Compound, Symmetry, Method, Formation energy per atom [eV atom⁻¹]
monoclinic GeRuO₃, P2₁/c, r²SCAN, -1.37